Simulation summary

Formula  System  Theory  Remark  Result
amorphous Ga-Zn mixed oxide with a molar Ga-to-Zn ratio of 1:1  Zn atom (bonded to 4 O; 3.49 Å from the defect) at an O vacancy holding one H (charge +1; as H on metal; the missing O was bonded to 2 Ga and 1 Zn; nearest metals Ga at 1.6 Å, Ga at 2.0 Å, Zn at 2.5 Å, Zn at 3.1 Å and Zn at 3.3 Å)  r2SCAN  not checked against measurements; a learned potential made the glass; without the cell's charged background, about 0.2 eV higher per unit of positive charge; with the core hole its sign may differ  Zn 1s binding energy shift in the initial-state approximation, relative to the Zn mean in the pristine film 0.34 eV; initial-state Zn 1s core-level binding energy shift relative to the same atom in the defect-free structure -0.11 eV
In-Ga-Zn oxide (amorphous, 2:3:1 metal atomic ratio)  O atom (bonded to 1 In, 1 Ga and 1 Zn at 1.86 to 2.10 Å), quenched sample no. 8, free of defects  r2SCAN  such values missed their lab check; a learned potential made the glass  ¹⁷O NMR quadrupolar coupling parameter C_Q 4.64 MHz; η_Q 0.81